Computed values

Crystal; Space group; Functional; Remark; Mixing enthalpy with respect to P-3m1 Mg2ZnO3 and P-3m1 Cd2ZnO3 [meV per atom]
MgCdZnO3; P3m1; PBE+D3(BJ); doubtful: it includes the strain energy of another functional's geometry; 24.83